Simulation summary

compound  case  functional  remark  Si-Cl bond length in the transition state (breaking bond) [Å]  ν_imag of the transition state (magnitude, slab frozen) [cm⁻¹]  total net Bader charge of the adsorbed species in the TS geometry [e]  zero-point energy correction to the forward activation energy [eV]
the reaction SiHCl3* → SiHCl2* + Cl* on Si-terminated CoSi2(111) precovered with 5.4 Co per nm²  1.12 nm² cell  rev-vdW-DF2  the program warned about an electronic state; DFT didn't follow the whole path  2.09  131  -0.15  -0.01